First-principles data

At the r²SCAN level, ThUO4 (I4/mcm) (remark: the magnetic order is undecided) shows a largest site-resolved magnetic moment of 1.69 μ_B, a net magnetization of 0.27 T and an energy gain of the FM state over the most stable alternative spin configuration of 0.0 meV per magnetic atom.